Simulation summary

PW6B95-D3(BJ)//ωB97X-D3(BJ) predicts that PtF5I + HI → PtF4I2 + HF (gas-phase protonolysis) (remark: the same calculation in ωB97M-V missed its lab check on activation energies; a lower saddle may exist; one step's saddle wasn't found in DFT; strong spin-orbit coupling is left out) has an enthalpy of the transition state at 298 K relative to the separated reactants for step 2 of 2 on the triplet pathway of -157.2 kJ/mol.

ωB97M-V//ωB97X-D3(BJ) (ωB97X-V for some structures) gives the gas-phase ligand exchange CoCp2 + Al(CH3)3 → Co(CH3)Cp + Al(CH3)2Cp (remark: not checked against measurements; spin-contaminated) a doublet-path TS enthalpy at 298 K, elementary step 2 of 2, from separated reactants of 70.4 kJ/mol.

ωB97M-V//ωB97X-D3(BJ) gives the vapor-phase ligand metathesis of TaH2Br3 with AlH3 giving TaH3Br2 and AlH2Br (remark: not checked against measurements) a TS enthalpy at 298 K relative to separated reactants (singlet pathway, step 1 of 2) of -109.3 kJ/mol.

PBE0-D3(BJ)//ωB97X-D3(BJ) predicts that the ligand-exchange reaction Ni(CH2CHCH2)2(g) + SiH3N(CH3)2(g) → Ni(CH2CHCH2)(N(CH3)2)(g) + SiH3CH2CHCH2(g) (remark: not checked against measurements) has a TS enthalpy at 298 K relative to separated reactants (singlet pathway, step 1 of 2) of 115.8 kJ/mol.

PW6B95-D3(BJ)//ωB97X-D3(BJ) predicts that the gas-phase ligand exchange Pt(CH3)2(cod) + SiH(CH3)3 → PtH(CH3)(cod) + Si(CH3)4 (cod: 1,5-cyclooctadiene) (remark: not checked against measurements; part of the path wasn't followed, so the barrier may be higher) has a TS enthalpy at 298 K relative to separated reactants (singlet pathway, step 1 of 2) of 66.5 kJ/mol.

r²SCAN-D4//ωB97X-D3(BJ) predicts that the gas-phase insertion pathway from MoO2Cl2 + GeH2 to MoO2(GeH2Cl)Cl (remark: the same calculation in ωB97M-V missed its lab check on activation energies) has a TS enthalpy at 298 K relative to separated reactants (singlet pathway, step 2 of 2) of -136.5 kJ/mol.

ωB97M-V//ωB97X-D3(BJ) gives the reaction of Co(acac)2 with BCl3 in the gas phase to give Co(acac)Cl and BCl2OC(CH3)(CHC(CH3)(O)) (acac: acetylacetonate) (remark: not checked against measurements) a quartet-path TS enthalpy at 298 K, elementary step 2 of 2, from separated reactants of -38.4 kJ/mol.

PW6B95-D3(BJ)//ωB97X-D3(BJ) gives the gas-phase insertion Ru(CH3)Cp(CO)2 + SiF2 → Ru(SiF2CH3)Cp(CO)2 (remark: the same calculation in ωB97M-V missed its lab check on activation energies; one step's saddle wasn't found in DFT) a TS enthalpy at 298 K relative to separated reactants (singlet pathway, step 1 of 2) of 67.7 kJ/mol.

r²SCAN-D4//ωB97X-D3(BJ) gives the vapor-phase ligand metathesis of RhCl(CO)2 with GeH4 giving RhH(CO)2 and GeH3Cl (remark: not checked against measurements) a TS enthalpy at 298 K relative to separated reactants (singlet pathway, step 1 of 2) of -73.9 kJ/mol.

r²SCAN-D4//ωB97X-D3(BJ) predicts that the gas-phase silylation Rh(Me-amd)(CO)2 + Si2H6 → Rh(SiH3)(CO)2 + SiH3N(C(CH3)(NCH3))(CH3) (Me-amd: N,N'-dimethylacetamidinate) (remark: not checked against measurements) has a TS enthalpy at 298 K relative to separated reactants (singlet pathway, step 2 of 2) of -17.2 kJ/mol.

r²SCAN-D4//ωB97X-D3(BJ) gives the gas-phase protolysis Ti(N(CH3)2)3Cp + HCOOH → Ti(N(CH3)2)2(HCOO)Cp + HN(CH3)2 (remark: the same calculation in ωB97M-V missed its lab check on activation energies; a lower saddle may exist) a TS enthalpy at 298 K relative to separated reactants (singlet pathway, step 1 of 2) of -58.4 kJ/mol.

ωB97M-V//ωB97X-D3(BJ) gives the gas-phase reaction Ru(C2H5)Cp(CO)2 + Si(OH)2(OSiH3)2 → Ru(OSi(OH)(OSiH3)2)Cp(CO)2 + C2H6 (second reactant: a molecular model of a geminal silanol; surface modeled: silica) (remark: not checked against measurements; DFT didn't confirm the whole path) a TS enthalpy at 298 K relative to separated reactants (singlet pathway, step 1 of 2) of 113.2 kJ/mol.